Relaxed structures from a DFT study of Sc(Me-amd)3 adsorbed on Al/Sc-terminated Al3Sc(111) precovered with 3.4 C2H5 per nm²

They can include metastable forms and reference structures, such as a clean host or a free molecule. Learned potentials proposed many of the starting structures, and made any amorphous part.

A slab (Al84C14H35Sc28), relaxed in rev-vdW-DF2 with the first 56 atoms held:
161
Lattice="15.3199 0 0 -7.66 13.2674 0 0 0 25" pbc="T T F"
Sc 0 0 6
Al 7.66 0 6
Al 2.736 0.948 6
Al 10.396 0.948 6
Sc 5.471 1.895 6
Al 13.131 1.895 6
Al 0.547 2.843 6
Al 8.207 2.843 6
Al 3.283 3.791 6
Sc 10.943 3.791 6
Al -1.641 4.738 6
Al 6.019 4.738 6
Sc 1.094 5.686 6
Al 8.754 5.686 6
Al -3.83 6.634 6
Al 3.83 6.634 6
Al -1.094 7.581 6
Sc 6.566 7.581 6
Al 1.641 8.529 6
Al 9.301 8.529 6
Sc -3.283 9.477 6
Al 4.377 9.477 6
Al -0.547 10.424 6
Al 7.113 10.424 6
Al -5.471 11.372 6
Sc 2.189 11.372 6
Al -2.736 12.32 6
Al 4.924 12.32 6
Al 6.019 0.316 8.364
Al 13.678 0.316 8.364
Al 1.094 1.264 8.364
Sc 8.754 1.264 8.364
Al 3.83 2.211 8.364
Al 11.49 2.211 8.364
Sc -1.094 3.159 8.364
Al 6.566 3.159 8.364
Al 1.641 4.107 8.364
Al 9.301 4.107 8.364
Sc 4.377 5.054 8.364
Al 12.037 5.054 8.364
Al -0.547 6.002 8.364
Al 7.113 6.002 8.364
Al 2.189 6.95 8.364
Sc 9.848 6.95 8.364
Al -2.736 7.897 8.364
Al 4.924 7.897 8.364
Sc 0 8.845 8.364
Al 7.66 8.845 8.364
Al -4.924 9.793 8.364
Al 2.736 9.793 8.364
Al -2.189 10.74 8.364
Sc 5.471 10.74 8.364
Al 0.547 11.688 8.364
Al 8.207 11.688 8.364
Sc -4.377 12.636 8.364
Al 3.283 12.636 8.364
Sc 12.068 0.612 10.721
Al 7.082 1.558 10.734
Sc 2.219 2.507 10.721
Al 12.553 3.453 10.734
Sc 7.691 4.403 10.721
Al 2.705 5.349 10.734
Sc -2.158 6.298 10.721
Al 8.176 7.244 10.734
Sc 3.313 8.194 10.721
Al -1.672 9.139 10.734
Sc 8.785 10.089 10.721
Al 3.799 11.035 10.734
Sc -1.064 11.984 10.721
Al -6.049 12.93 10.734
Al 4.34 0.57 10.83
Al -0.527 1.572 10.761
Al 9.812 2.465 10.83
Al 4.944 3.467 10.761
Al -0.037 4.36 10.83
Al 10.416 5.363 10.761
Al 5.434 6.256 10.83
Al 0.567 7.258 10.761
Al -4.414 8.151 10.83
Al 6.039 9.153 10.761
Al 1.057 10.046 10.83
Al -3.81 11.049 10.761
Al 6.529 11.942 10.83
Al 1.662 12.944 10.761
Al 7.653 0.143 13.051
Al 10.401 0.858 13.106
Al 13.124 2.038 13.051
Al 0.553 2.754 13.106
Al 3.276 3.933 13.051
Al 6.024 4.649 13.106
Al 8.747 5.829 13.052
Al 11.496 6.544 13.106
Al -1.101 7.724 13.051
Al 1.647 8.44 13.106
Al 4.37 9.619 13.051
Al 7.119 10.335 13.106
Al -5.478 11.515 13.051
Al -2.73 12.23 13.106
Sc 5.366 1.87 13.239
Sc 10.837 3.765 13.239
Sc 0.989 5.661 13.239
Sc 6.46 7.556 13.239
Sc -3.389 9.452 13.239
Sc 2.083 11.347 13.239
Sc 7.554 13.242 13.239
Al 2.694 0.943 13.272
Al 8.165 2.838 13.272
Al -1.683 4.734 13.272
Al 3.788 6.629 13.272
Al 9.26 8.524 13.272
Al -0.589 10.42 13.272
Al 4.882 12.315 13.272
C 3.575 1.378 15.169
C 9.046 3.273 15.169
C -0.803 5.169 15.169
C 4.669 7.062 15.169
C 10.14 8.96 15.169
C 0.292 10.855 15.169
C 5.763 12.75 15.169
H -0.199 0.884 15.39
H 5.748 1.029 15.391
H 5.273 2.78 15.39
H 11.219 2.924 15.392
H 10.744 4.674 15.39
H 1.37 4.819 15.391
H 0.896 6.569 15.39
H 6.842 6.716 15.39
H 6.364 8.466 15.393
H -3.007 8.609 15.392
H -3.481 10.36 15.39
H 2.465 10.504 15.392
H 1.99 12.255 15.39
H 7.936 12.401 15.392
H 12.688 0.23 15.522
H 2.84 2.125 15.522
H 8.311 4.02 15.521
H -1.537 5.915 15.522
H 3.933 7.808 15.523
H 9.406 9.707 15.521
H -0.443 11.602 15.522
H 3.293 0.4 15.6
H 8.764 2.295 15.6
H -1.085 4.191 15.6
H 4.388 6.084 15.6
H 9.858 7.982 15.6
H 0.009 9.877 15.6
H 5.481 11.772 15.6
C 4.956 1.755 15.701
C 10.427 3.65 15.701
C 0.579 5.545 15.701
C 6.05 7.44 15.702
C -3.798 9.336 15.701
C 1.673 11.231 15.701
C 7.145 13.127 15.701
H 5.006 1.768 16.801
H 10.477 3.663 16.802
H 0.629 5.558 16.802
H 6.101 7.451 16.802
H -3.748 9.35 16.802
H 1.723 11.245 16.802
H 7.194 13.141 16.802

A slab (Al84C14H35Sc28), relaxed in rev-vdW-DF2 with the first 56 atoms held:
161
Lattice="15.3199 0 0 -7.66 13.2674 0 0 0 25" pbc="T T F"
Sc 0 0 6
Al 7.66 0 6
Al 2.736 0.948 6
Al 10.396 0.948 6
Sc 5.471 1.895 6
Al 13.131 1.895 6
Al 0.547 2.843 6
Al 8.207 2.843 6
Al 3.283 3.791 6
Sc 10.943 3.791 6
Al -1.641 4.738 6
Al 6.019 4.738 6
Sc 1.094 5.686 6
Al 8.754 5.686 6
Al -3.83 6.634 6
Al 3.83 6.634 6
Al -1.094 7.581 6
Sc 6.566 7.581 6
Al 1.641 8.529 6
Al 9.301 8.529 6
Sc -3.283 9.477 6
Al 4.377 9.477 6
Al -0.547 10.424 6
Al 7.113 10.424 6
Al -5.471 11.372 6
Sc 2.189 11.372 6
Al -2.736 12.32 6
Al 4.924 12.32 6
Al 6.019 0.316 8.364
Al 13.678 0.316 8.364
Al 1.094 1.264 8.364
Sc 8.754 1.264 8.364
Al 3.83 2.211 8.364
Al 11.49 2.211 8.364
Sc -1.094 3.159 8.364
Al 6.566 3.159 8.364
Al 1.641 4.107 8.364
Al 9.301 4.107 8.364
Sc 4.377 5.054 8.364
Al 12.037 5.054 8.364
Al -0.547 6.002 8.364
Al 7.113 6.002 8.364
Al 2.189 6.95 8.364
Sc 9.848 6.95 8.364
Al -2.736 7.897 8.364
Al 4.924 7.897 8.364
Sc 0 8.845 8.364
Al 7.66 8.845 8.364
Al -4.924 9.793 8.364
Al 2.736 9.793 8.364
Al -2.189 10.74 8.364
Sc 5.471 10.74 8.364
Al 0.547 11.688 8.364
Al 8.207 11.688 8.364
Sc -4.377 12.636 8.364
Al 3.283 12.636 8.364
Sc 12.073 0.612 10.744
Al -0.528 1.579 10.745
Al 7.071 1.562 10.729
Sc 2.216 2.506 10.734
Al 12.567 3.456 10.717
Sc 7.696 4.403 10.737
Al 2.705 5.349 10.736
Al 10.42 5.366 10.735
Sc -2.157 6.304 10.736
Al 8.168 7.251 10.727
Sc 3.317 8.199 10.728
Al -1.656 9.141 10.725
Sc 8.792 10.09 10.736
Al 3.817 11.037 10.724
Al -3.806 11.055 10.746
Sc -1.058 11.983 10.748
Al -6.039 12.932 10.718
Al 1.667 12.946 10.741
Al 4.34 0.574 10.839
Al 9.805 2.458 10.813
Al 4.944 3.468 10.768
Al -0.038 4.367 10.835
Al 5.434 6.256 10.834
Al 0.57 7.253 10.756
Al -4.422 8.148 10.813
Al 6.044 9.152 10.758
Al 1.053 10.045 10.805
Al 6.526 11.938 10.806
Al 7.669 0.17 13.042
Al 8.765 5.85 13.038
Al 10.409 0.864 13.136
Al 13.112 2.063 13.077
Al 0.541 2.745 13.139
Sc 10.848 3.785 13.097
Al 3.271 3.941 13.06
Al 6.022 4.657 13.117
Al 11.5 6.551 13.13
Al -1.116 7.755 13.085
Al 1.645 8.463 13.096
Sc -3.384 9.465 13.111
Al 4.357 9.645 13.08
Al 7.121 10.353 13.109
Sc 2.086 11.364 13.11
Al -5.494 11.534 13.073
Al -2.741 12.218 13.141
Sc 7.554 13.254 13.108
Sc 5.359 1.874 13.25
Sc 0.985 5.672 13.237
Sc 6.457 7.566 13.239
Al 2.669 0.946 13.31
Al 8.154 2.861 13.335
Al -1.7 4.742 13.309
Al 3.784 6.638 13.271
Al 9.243 8.541 13.33
Al -0.615 10.432 13.375
Al 4.856 12.322 13.363
C 9.156 3.378 15.129
C -5.081 9.05 15.131
C 0.416 10.98 15.146
C 5.885 12.863 15.139
H 14.576 0.036 15.2
C 3.592 1.381 15.183
H 10.205 3.776 15.191
C -0.769 5.21 15.176
C 4.654 7.094 15.164
H -4.032 9.446 15.202
H 1.439 11.443 15.198
H 5.764 1.018 15.377
H 5.302 2.772 15.396
H 1.404 4.854 15.389
H 0.94 6.607 15.356
H 6.819 6.706 15.382
H 6.379 8.466 15.376
H 12.904 0.431 15.479
H 2.866 2.13 15.545
H 8.547 4.24 15.464
H -1.498 5.962 15.528
H 3.934 7.857 15.511
H -5.692 9.91 15.466
H -0.236 11.807 15.488
H 3.309 0.405 15.616
H -1.047 4.239 15.622
H 4.357 6.125 15.604
C 4.98 1.747 15.701
C 0.618 5.59 15.689
C 6.042 7.449 15.691
H 9.641 1.372 15.886
H 10.716 7.039 15.881
H 1.063 9.03 15.91
H 6.493 10.9 15.907
C 9.054 2.258 16.177
C 10.129 7.925 16.172
C 0.387 9.854 16.191
C 5.828 11.735 16.182
H 8.011 1.929 16.305
H 9.084 7.596 16.291
H -0.625 9.431 16.29
H 4.809 11.328 16.27
H 5.043 1.751 16.801
H 0.674 5.629 16.788
H 6.096 7.469 16.791
H 9.421 2.594 17.162
H 10.488 8.256 17.162
H 0.7 10.219 17.185
H 6.136 12.093 17.179

A slab (Al84C14H35Sc28), relaxed in rev-vdW-DF2 with the first 56 atoms held:
161
Lattice="15.3199 0 0 -7.66 13.2674 0 0 0 25" pbc="T T F"
Sc 0 0 6
Al 7.66 0 6
Al 2.736 0.948 6
Al 10.396 0.948 6
Sc 5.471 1.895 6
Al 13.131 1.895 6
Al 0.547 2.843 6
Al 8.207 2.843 6
Al 3.283 3.791 6
Sc 10.943 3.791 6
Al -1.641 4.738 6
Al 6.019 4.738 6
Sc 1.094 5.686 6
Al 8.754 5.686 6
Al -3.83 6.634 6
Al 3.83 6.634 6
Al -1.094 7.581 6
Sc 6.566 7.581 6
Al 1.641 8.529 6
Al 9.301 8.529 6
Sc -3.283 9.477 6
Al 4.377 9.477 6
Al -0.547 10.424 6
Al 7.113 10.424 6
Al -5.471 11.372 6
Sc 2.189 11.372 6
Al -2.736 12.32 6
Al 4.924 12.32 6
Al 6.019 0.316 8.364
Al 13.678 0.316 8.364
Al 1.094 1.264 8.364
Sc 8.754 1.264 8.364
Al 3.83 2.211 8.364
Al 11.49 2.211 8.364
Sc -1.094 3.159 8.364
Al 6.566 3.159 8.364
Al 1.641 4.107 8.364
Al 9.301 4.107 8.364
Sc 4.377 5.054 8.364
Al 12.037 5.054 8.364
Al -0.547 6.002 8.364
Al 7.113 6.002 8.364
Al 2.189 6.95 8.364
Sc 9.848 6.95 8.364
Al -2.736 7.897 8.364
Al 4.924 7.897 8.364
Sc 0 8.845 8.364
Al 7.66 8.845 8.364
Al -4.924 9.793 8.364
Al 2.736 9.793 8.364
Al -2.189 10.74 8.364
Sc 5.471 10.74 8.364
Al 0.547 11.688 8.364
Al 8.207 11.688 8.364
Sc -4.377 12.636 8.364
Al 3.283 12.636 8.364
Sc 12.073 0.61 10.732
Al -0.525 1.578 10.742
Al 7.082 1.558 10.734
Sc 2.218 2.506 10.73
Al 12.546 3.457 10.726
Sc 7.69 4.403 10.722
Al 2.704 5.348 10.734
Sc -2.159 6.299 10.721
Al 8.178 7.246 10.733
Sc 3.315 8.196 10.724
Al -1.673 9.141 10.734
Sc 8.786 10.093 10.723
Al 3.797 11.037 10.734
Sc -1.063 11.984 10.723
Al -6.031 12.93 10.723
Al 4.342 0.574 10.83
Al 9.813 2.464 10.832
Al 4.943 3.467 10.764
Al -0.038 4.362 10.836
Al 10.415 5.365 10.761
Al 5.433 6.256 10.83
Al 0.568 7.259 10.761
Al -4.415 8.153 10.831
Al 6.042 9.151 10.754
Al 1.056 10.047 10.832
Al -3.809 11.05 10.761
Al 6.523 11.936 10.807
Al 1.664 12.945 10.764
Al 13.134 2.047 13.038
Al 4.377 9.633 13.049
Al 7.652 0.146 13.053
Al 10.404 0.859 13.113
Al 0.553 2.741 13.138
Al 3.274 3.94 13.057
Al 6.025 4.655 13.107
Al 8.748 5.832 13.053
Al 11.494 6.55 13.108
Al -1.105 7.727 13.053
Al 1.645 8.444 13.107
Al 7.124 10.353 13.099
Al -5.499 11.529 13.082
Al -2.736 12.233 13.105
Sc 7.562 13.254 13.105
Sc 5.363 1.872 13.242
Sc 10.838 3.768 13.236
Sc 0.989 5.665 13.238
Sc 6.462 7.564 13.23
Sc -3.393 9.456 13.239
Sc 2.079 11.349 13.245
Al 2.68 0.941 13.307
Al 8.166 2.842 13.271
Al -1.685 4.743 13.272
Al 3.79 6.637 13.275
Al 9.259 8.529 13.268
Al -0.595 10.423 13.272
Al 4.873 12.323 13.33
C 5.855 12.849 15.133
H 14.55 0.014 15.199
C 3.603 1.391 15.182
C 9.05 3.275 15.166
C -0.795 5.163 15.166
C 4.672 7.084 15.167
C -5.182 8.974 15.164
C 0.276 10.852 15.171
H 5.778 1.041 15.382
H 5.305 2.792 15.387
H 11.223 2.921 15.379
H 10.751 4.673 15.386
H 1.38 4.832 15.392
H 0.892 6.579 15.383
H 6.843 6.73 15.393
H 6.378 8.483 15.358
H -3.01 8.619 15.388
H -3.48 10.371 15.385
H 2.445 10.492 15.39
H 1.981 12.246 15.397
H 12.878 0.422 15.468
H 2.872 2.138 15.541
H 8.318 4.023 15.522
H -1.536 5.902 15.522
H 3.939 7.833 15.517
H 9.406 9.723 15.514
H -0.456 11.602 15.524
H 3.324 0.415 15.618
H 8.767 2.297 15.598
H -1.066 4.181 15.595
H 4.394 6.109 15.608
H 9.854 7.997 15.595
H -0.01 9.875 15.6
C 4.99 1.767 15.7
C 10.434 3.647 15.694
C 0.583 5.553 15.698
C 6.056 7.466 15.69
C -3.8 9.347 15.697
C 1.658 11.222 15.704
H 6.439 10.879 15.895
C 5.786 11.721 16.174
H 4.762 11.324 16.265
H 5.05 1.78 16.8
H 10.488 3.656 16.794
H 0.63 5.572 16.798
H 6.106 7.505 16.79
H -3.752 9.362 16.796
H 1.71 11.231 16.804
H 6.1 12.073 17.172

A slab (Al84C14H35Sc28), relaxed in rev-vdW-DF2 with the first 56 atoms held:
161
Lattice="15.3199 0 0 -7.66 13.2674 0 0 0 25" pbc="T T F"
Sc 0 0 6
Al 7.66 0 6
Al 2.736 0.948 6
Al 10.396 0.948 6
Sc 5.471 1.895 6
Al 13.131 1.895 6
Al 0.547 2.843 6
Al 8.207 2.843 6
Al 3.283 3.791 6
Sc 10.943 3.791 6
Al -1.641 4.738 6
Al 6.019 4.738 6
Sc 1.094 5.686 6
Al 8.754 5.686 6
Al -3.83 6.634 6
Al 3.83 6.634 6
Al -1.094 7.581 6
Sc 6.566 7.581 6
Al 1.641 8.529 6
Al 9.301 8.529 6
Sc -3.283 9.477 6
Al 4.377 9.477 6
Al -0.547 10.424 6
Al 7.113 10.424 6
Al -5.471 11.372 6
Sc 2.189 11.372 6
Al -2.736 12.32 6
Al 4.924 12.32 6
Al 6.019 0.316 8.364
Al 13.678 0.316 8.364
Al 1.094 1.264 8.364
Sc 8.754 1.264 8.364
Al 3.83 2.211 8.364
Al 11.49 2.211 8.364
Sc -1.094 3.159 8.364
Al 6.566 3.159 8.364
Al 1.641 4.107 8.364
Al 9.301 4.107 8.364
Sc 4.377 5.054 8.364
Al 12.037 5.054 8.364
Al -0.547 6.002 8.364
Al 7.113 6.002 8.364
Al 2.189 6.95 8.364
Sc 9.848 6.95 8.364
Al -2.736 7.897 8.364
Al 4.924 7.897 8.364
Sc 0 8.845 8.364
Al 7.66 8.845 8.364
Al -4.924 9.793 8.364
Al 2.736 9.793 8.364
Al -2.189 10.74 8.364
Sc 5.471 10.74 8.364
Al 0.547 11.688 8.364
Al 8.207 11.688 8.364
Sc -4.377 12.636 8.364
Al 3.283 12.636 8.364
Sc 12.069 0.614 10.724
Al 7.082 1.559 10.734
Sc 2.219 2.512 10.723
Al 12.553 3.455 10.738
Sc 7.691 4.403 10.723
Al 2.721 5.349 10.722
Sc -2.152 6.297 10.729
Al 8.177 7.244 10.734
Al 0.569 7.265 10.741
Sc 3.312 8.191 10.732
Al -1.679 9.143 10.723
Sc 8.785 10.089 10.722
Al 3.798 11.034 10.735
Sc -1.064 11.985 10.722
Al -6.048 12.932 10.733
Al 4.339 0.572 10.83
Al -0.525 1.568 10.755
Al 9.812 2.466 10.833
Al 4.945 3.468 10.761
Al -0.044 4.356 10.807
Al 10.418 5.361 10.762
Al 5.436 6.259 10.83
Al -4.412 8.152 10.826
Al 6.037 9.153 10.764
Al 1.056 10.047 10.837
Al -3.811 11.053 10.76
Al 6.528 11.943 10.831
Al 1.662 12.945 10.762
Al -1.086 7.728 13.033
Al 7.651 0.145 13.054
Al 10.401 0.863 13.108
Al 13.131 2.054 13.056
Al 0.556 2.765 13.094
Al 3.26 3.947 13.075
Al 6.019 4.652 13.105
Sc 0.999 5.67 13.108
Al 8.746 5.831 13.054
Al 11.491 6.545 13.102
Al 1.648 8.423 13.145
Al 4.368 9.626 13.059
Al 7.119 10.34 13.107
Al -5.479 11.518 13.053
Al -2.732 12.235 13.107
Sc 5.363 1.874 13.238
Sc 10.834 3.768 13.246
Sc 6.457 7.558 13.242
Sc -3.389 9.456 13.229
Sc 2.083 11.351 13.238
Sc 7.555 13.251 13.234
Al 2.694 0.946 13.267
Al 8.16 2.841 13.274
Al -1.699 4.759 13.34
Al 3.776 6.627 13.309
Al 9.258 8.529 13.272
Al -0.592 10.426 13.271
Al 4.883 12.323 13.275
C -0.645 5.111 15.149
C 3.575 1.392 15.162
C 9.033 3.27 15.173
H 0.466 5.261 15.21
C 4.7 7.074 15.184
C 10.146 8.956 15.165
C 0.298 10.842 15.167
C 5.769 12.76 15.168
H -0.194 0.897 15.38
H 5.747 1.039 15.388
H 5.276 2.79 15.384
H 11.209 2.938 15.395
H 10.718 4.683 15.397
H 6.876 6.728 15.381
H 6.399 8.478 15.39
H -3.001 8.59 15.351
H -3.465 10.344 15.386
H 2.474 10.52 15.393
H 1.979 12.265 15.383
H 7.942 12.414 15.386
H 12.694 0.239 15.522
H 2.842 2.141 15.512
H 8.293 4.011 15.526
H 3.968 7.819 15.544
H 9.422 9.708 15.529
H -0.446 11.578 15.524
H 3.292 0.415 15.595
H 8.758 2.289 15.602
H -0.757 4.091 15.562
H 4.422 6.097 15.619
H 9.859 7.979 15.595
H 0.032 9.859 15.597
H 5.491 11.783 15.603
C 4.956 1.767 15.696
C 10.411 3.656 15.706
C 6.086 7.452 15.702
C -3.783 9.316 15.684
C 1.674 11.238 15.698
C 7.151 13.141 15.696
H -1.107 7.156 15.796
C -1.293 6.117 16.112
H -2.385 5.98 16.159
H 5.003 1.783 16.796
H 10.461 3.666 16.806
H 6.148 7.461 16.801
H -3.716 9.308 16.783
H 1.721 11.258 16.798
H 7.203 13.159 16.795
H -0.895 6.008 17.137

A slab (Al84C26H62N6Sc29), relaxed in rev-vdW-DF2 with the first 56 atoms held:
207
Lattice="15.3199 0 0 -7.66 13.2674 0 0 0 30" pbc="T T F"
Sc 0 0 6
Al 7.66 0 6
Al 2.736 0.948 6
Al 10.396 0.948 6
Sc 5.471 1.895 6
Al 13.131 1.895 6
Al 0.547 2.843 6
Al 8.207 2.843 6
Al 3.283 3.791 6
Sc 10.943 3.791 6
Al -1.641 4.738 6
Al 6.019 4.738 6
Sc 1.094 5.686 6
Al 8.754 5.686 6
Al -3.83 6.634 6
Al 3.83 6.634 6
Al -1.094 7.581 6
Sc 6.566 7.581 6
Al 1.641 8.529 6
Al 9.301 8.529 6
Sc -3.283 9.477 6
Al 4.377 9.477 6
Al -0.547 10.424 6
Al 7.113 10.424 6
Al -5.471 11.372 6
Sc 2.189 11.372 6
Al -2.736 12.32 6
Al 4.924 12.32 6
Al 6.019 0.316 8.364
Al 13.678 0.316 8.364
Al 1.094 1.264 8.364
Sc 8.754 1.264 8.364
Al 3.83 2.211 8.364
Al 11.49 2.211 8.364
Sc -1.094 3.159 8.364
Al 6.566 3.159 8.364
Al 1.641 4.107 8.364
Al 9.301 4.107 8.364
Sc 4.377 5.054 8.364
Al 12.037 5.054 8.364
Al -0.547 6.002 8.364
Al 7.113 6.002 8.364
Al 2.189 6.95 8.364
Sc 9.848 6.95 8.364
Al -2.736 7.897 8.364
Al 4.924 7.897 8.364
Sc 0 8.845 8.364
Al 7.66 8.845 8.364
Al -4.924 9.793 8.364
Al 2.736 9.793 8.364
Al -2.189 10.74 8.364
Sc 5.471 10.74 8.364
Al 0.547 11.688 8.364
Al 8.207 11.688 8.364
Sc -4.377 12.636 8.364
Al 3.283 12.636 8.364
Sc 12.061 0.632 10.68
Al 7.063 1.582 10.684
Sc 2.163 2.524 10.655
Al 2.731 5.357 10.729
Al 10.386 5.363 10.717
Al 5.484 6.331 10.746
Al 0.579 7.242 10.739
Al -4.366 8.181 10.739
Sc 3.318 8.215 10.727
Al 1.669 12.965 10.706
Al 4.339 0.607 10.828
Al -0.553 1.597 10.795
Al 9.803 2.477 10.759
Al 4.89 3.514 10.813
Al 12.586 3.46 10.758
Al -0.021 4.401 10.79
Sc 7.629 4.391 10.758
Al 8.202 7.267 10.78
Al -1.609 9.151 10.781
Al 6.013 9.215 10.8
Al 1.091 10.089 10.794
Sc 8.784 10.087 10.757
Al -3.817 11.04 10.772
Al 3.843 11.069 10.758
Sc -1.089 12.022 10.788
Al 6.587 12.027 10.765
Al -5.995 12.947 10.808
Sc -2.166 6.311 10.88
Al 7.781 0.174 12.945
Al 8.686 5.764 12.99
Al 3.831 6.496 13.01
Al 7.112 10.565 13.037
Al 10.434 0.905 13.076
Al 2.718 0.992 13.124
Al 13.046 1.911 13.146
Al 0.566 2.85 13.129
Al 3.191 3.8 13.056
Sc 10.852 3.768 13.06
Al 11.291 6.581 13.102
Al 1.669 8.482 13.066
Sc 2.124 11.377 13.149
Al 4.893 12.269 13.132
Sc 5.46 1.935 13.164
Al 8.25 2.804 13.184
Sc 1.024 5.686 13.245
Al -1.041 7.722 13.213
Sc 6.537 7.681 13.18
Sc -3.225 9.446 13.152
Al -0.507 10.524 13.194
Al -5.385 11.423 13.169
Sc -0.023 0.06 13.314
Al 6.011 4.795 13.321
Al 4.32 9.53 13.323
Al 9.334 8.533 13.361
Al -2.732 12.359 13.357
Al -1.712 4.653 13.484
C 9.085 3.393 15.042
C 5.589 0.026 15.141
H 10.117 3.801 15.138
C -2.064 8.159 15.093
C 5.071 8.789 15.148
C 0.491 10.648 15.112
H 5.965 1.076 15.183
H 4.97 3.033 15.208
C 5.758 3.823 15.181
H 5.441 7.734 15.172
C 8.475 8.295 15.249
H -3.841 9.542 15.243
H 8.468 4.262 15.339
H -2.534 7.195 15.347
H 7.432 7.93 15.335
H 2.612 11.386 15.282
H -1.138 12.734 15.332
N 0.423 5.774 15.448
H 0.629 9.592 15.393
H 6.679 3.358 15.55
N -1.589 4.633 15.525
H 2.393 6.462 15.54
H 5.909 9.425 15.472
H -1.067 8.152 15.574
H 8.436 9.328 15.65
H -0.454 10.967 15.587
N -0.089 0.189 15.669
C -2.859 9.292 15.741
C 1.593 11.488 15.75
H 1.985 0.173 15.814
H 9.457 1.375 15.78
Sc -0.736 2.369 15.796
H 2.706 3.52 15.832
H 11.973 3.54 15.801
H 9.282 6.348 15.837
H 3.008 8.495 15.841
H -2.283 10.223 15.808
H 1.337 12.556 15.754
H 4.413 5.407 15.904
H 11.15 0.068 16.047
C 8.931 2.287 16.094
H 11.772 5.274 16.149
C -0.641 5.429 16.136
H -6.384 11.85 16.109
N 13.123 0.739 16.222
H 7.876 2.01 16.243
C 5.337 4.888 16.208
C 1.5 6.431 16.183
C 9.295 7.394 16.184
H 10.351 7.698 16.23
C 3.973 8.854 16.22
H 3.824 0.582 16.273
C 12.468 4.42 16.251
H 6.123 5.654 16.312
C -6.524 12.934 16.282
C -3.019 13.121 16.333
C 6.404 13.1 16.301
H 1.251 7.475 16.445
H -3.479 12.12 16.36
H 3.816 9.893 16.542
H 6.975 11.059 16.671
C 11.814 0.539 16.791
C 2.463 3.172 16.849
H -3.185 9.031 16.763
H 1.789 11.179 16.792
N 1.04 2.957 16.936
H 11.377 1.514 17.043
H 3.056 2.257 17.039
H 9.327 2.594 17.08
H 1.768 5.887 17.104
H 4.232 8.263 17.119
H 5.275 11.426 17.061
C 6.298 11.819 17.082
H 5.167 4.448 17.208
H 8.896 7.406 17.215
H 5.158 0.014 17.297
H 12.625 4.201 17.317
H -6.49 13.125 17.372
H 2.816 3.94 17.562
C -0.882 5.886 17.552
H -1.887 6.327 17.639
H 4.158 13.188 17.705
H -0.156 6.639 17.869
N -0.856 2.552 18.04
C 0.474 2.652 18.106
H 6.576 11.987 18.137
H -0.836 5.031 18.246
H 12.613 2.198 18.929
H 2.115 1.738 19.155
C 13.681 2.097 19.167
H 13.854 1.032 19.423
C 1.288 2.436 19.356
H 1.749 3.385 19.674
H -1.456 2.69 20.081
H 0.689 2.047 20.186
